Simulation summary

* β-Si3N4(0001) with 6.0 Si-H and 6.0 NH per nm², surface Si atom (bonded to 3 N, and to O of the adsorbate; 0.1 Å below the adsorbate-free surface's top heavy atom) beside reacted O3 (split into OH (with H from the slab, on Si), O (on Si) and O (on N)), coverage 0.67 per nm²: HSE06 ΔSCF on r2SCAN+rVV10 geometries (remark: its lab check passed, but had no case like this; other products may be lower) core-level Si 2p3/2 binding energy (from the vacuum level of the adsorbate-free surface, calibrated to one measured line) 106.18 eV, core-level Si 2p3/2 binding-energy shift (relative to the substrate's own line) 0.57 eV